Crystal & System & Theory & Height of Sn above the clean surface's top atoms [Å] & Displacement of Sn from the lattice site [Å] & Distance from Sn to the nearest Si [Å] & Distance from Sn to the nearest Ti [Å] & Bader charge of Sn [e] & Largest displacement of a host atom [Å] \\
\hline
single Sn-for-Si substitution 2.8 Å deep in the Si/Ti-terminated C54-TiSi$_2$(131) slab & indices refer to a cell with a < b < c & rev-vdW-DF2 & -2.78 & 0.04 & 2.64 & 2.66 & -0.27 & 0.27 \\